Calculated properties

Within PBE+D3(BJ), a 2D slab of VAsBr (space group P3m1, trigonal) (1 monolayer) (remark: doubtful) is found to have a magnetic moment of 0.33 μ_B/atom. A (001) slab of Mo-Ni compound MoNi (thickness ≈ 11 Å, indexed as {001} in the underlying tetragonal cell, Nb substituted for the outermost Mo) was studied in WC, where its magnetic moment equals 0.00 μ_B/atom. A (110) slab of fct FePt (film 7.6 angstroms in thickness) was studied in GGA-PBEsol, where its magnetic moment equals 1.68 μ_B/atom. Within GGA-PBEsol, a (100) slab of RbMnTe₂ (rubidium manganese telluride) (space group I4̄m2, tetragonal) (film 6.5 angstroms in thickness) is found to have a magnetic moment of 1.00 μ_B/atom. Within r²SCAN, the Fe-Co compound FeCo₂ (space group P6̄m2, hexagonal) is found to have a magnetic moment of 2.00 μ_B/atom. A (001) slab of orthorhombic MnP (film 8.8 angstroms in thickness) was studied in GGA-PBE, where its magnetic moment equals 0.90 μ_B/atom. A (100) slab of Fe-Ni compound Fe₂Ni (space group C2/m, monoclinic) (film 6.1 angstroms in thickness) was studied in GGA-PBE, where its magnetic moment equals 2.03 μ_B/atom. Within rev-vdW-DF2, VSnSe₄ (vanadium tin selenide) (space group P2/m, monoclinic) is found to have a magnetic moment of 0.10 μ_B/atom.